Task: estimate the r2SCAN+U+rVV10 fit to orders result for Tl₂CoMnCl₆ [P4/mmm].
Answer: magnon bandwidth W from a fit to the energies of magnetic configurations 51 meV, Weiss temperature θ from a fit to spin-configuration energies -281 K and magnon velocity v_m by energy-mapping analysis 12.5 km s⁻¹

Task: estimate the DFT-r2SCAN result for La₄N₂S₃ [Pnnm].
Answer: volume 23.9 Å^3/atom

Task: estimate the r2SCAN+rVV10 result for PbPtF₆ [R-3].
Answer: computed E_gap 2.63 eV

Task: estimate the DFT-r2SCAN result for LiPt [P-6m2].
Answer: net magnetic moment μ 0.00 μ_B/atom

Task: estimate the PBE0 result for CaSiF₆ [R-3].
Answer: net magnetic moment μ 0.00 μ_B/atom

Task: estimate the DFT-PBE result for V₃Fe₉Al₂Si₂ [P4mm].
Answer: highest magnetic moment on any atom 2.70 μB, magnetization 0.31 T, absolute value of the spin polarization at E_F 61 % and energy of the lowest non-ferromagnetic order relative to the ferromagnetic state 0.0 meV per magnetic atom

Q: What does DFT-r2SCAN give for KPdRhF₆ [Pmmm]?
A: The volume is 15.7 Å^3/atom.

Q: What does r2SCAN+rVV10 give for NiC₄Bi₂ [P2₁/m]?
A: The volume is 16.5 Å^3/atom.